Simulation summary

## Cd₃Hg₃Se₅Te in P3m1, under biaxial strain of -1% in the (101̄0) plane
DFT-r2SCAN results
lowest zone-center optical phonon frequency (negative if imaginary): 14.64 cm⁻¹

## ordered PbS₀.₂₅Se₀.₇₅ in R3̄m
DFT-PBEsol results
lowest zone-center optical phonon frequency (negative if imaginary): 38.70 cm⁻¹
lattice thermal conductivity (κxx + κyy + κzz)/3 at 300 K: 1.506 W/(m·K)
phonon thermal conductivity perpendicular to the c-axis at 300 K: 1.436 W/(m·K)
c-axis phonon thermal conductivity κph at T = 300 K: 1.645 W/(m·K)
lattice thermal conductivity (κxx + κyy + κzz)/3 at 300 K with one isotope per element: 1.510 W/(m·K)

## Ni3In2Bi in P-6m2
SevenNet-0 (machine-learned potential) results
lowest zone-center optical phonon frequency (negative if imaginary): 60.70 cm⁻¹

## anatase-type TaNO, under biaxial strain of -3% in the (001) plane
DFT-r2SCAN results
lowest zone-center optical phonon frequency (negative if imaginary): 119.3 cm⁻¹

## PbGeAs₂ in I4̄2d
PET-MAD-S 1.6 (machine-learned potential) results
remark: doubtful: it relaxed to a cell whose proportions differ from the given one's by over 8%
lowest zone-center optical phonon frequency (negative if imaginary): 28.72 cm⁻¹

## Ba₂Mg₂Sb₂O in P6₃/mmc
DFT-PBEsol results
lowest zone-center optical phonon frequency (negative if imaginary): 41.14 cm⁻¹
lattice thermal conductivity (κxx + κyy + κzz)/3 at 300 K: 2.956 W/(m·K)
phonon thermal conductivity perpendicular to the c-axis at 300 K: 3.183 W/(m·K)
c-axis phonon thermal conductivity κph at T = 300 K: 2.503 W/(m·K)
lattice thermal conductivity (κxx + κyy + κzz)/3 at 300 K with one isotope per element: 2.986 W/(m·K)

## MgZn3S2Se2 in R3m
DFT-PBEsol results
lowest zone-center optical phonon frequency (negative if imaginary): 41.67 cm⁻¹

## MgPbSeS in I4₁md, with the lattice vectors of MgCdSeS
PET-MAD-S 1.6 (machine-learned potential) results
lowest zone-center optical phonon frequency (negative if imaginary): 45.52 cm⁻¹

## Li₂H₄O₂BrI in Pmm2, +1% [001] uniaxial strain
DFT-PBEsol results
lowest zone-center optical phonon frequency (negative if imaginary): 46.25 cm⁻¹
mean clamped-ion dielectric constant: 3.286
polarization-averaged long-wavelength refractive index: 1.813

## Rb2ZnO2 in Ibam
DFT-r2SCAN results
lowest zone-center optical phonon frequency (negative if imaginary): 53.46 cm⁻¹
mean clamped-ion dielectric constant: 3.221
polarization-averaged long-wavelength refractive index: 1.795

## Sr2ScNbO6 in R-3
DFT-r2SCAN results
lowest zone-center optical phonon frequency (negative if imaginary): -31.66 cm⁻¹
mean clamped-ion dielectric constant: 4.507
polarization-averaged long-wavelength refractive index: 2.123
refractive index difference ne − no: -0.019

## Hf₅Ru₃ in P4/mmm
DFT-HSE06 results
lowest zone-center optical phonon frequency (negative if imaginary): 52.00 cm⁻¹

## NbS in P-6m2, +2% biaxial strain in the (10-10) plane, other dimensions held
DFT-HSE06 results
lowest zone-center optical phonon frequency (negative if imaginary): 345.9 cm⁻¹

## MoNi₂Al in P6₃/mmc
DFT-PBEsol results
lowest zone-center optical phonon frequency (negative if imaginary): 112.9 cm⁻¹

## cubic barium zirconate, +1% [001] uniaxial strain
DFT-r2SCAN results
lowest zone-center optical phonon frequency (negative if imaginary): 94.81 cm⁻¹
mean clamped-ion dielectric constant: 4.483
polarization-averaged long-wavelength refractive index: 2.117
refractive index difference ne − no: -0.004
measured: unstrained BaZrO3 (Pm-3m): electronic permittivity = 4

## TaNb₂Ag₆In₃ in Cmmm
DFT-r2SCAN results
lowest zone-center optical phonon frequency (negative if imaginary): 60.26 cm⁻¹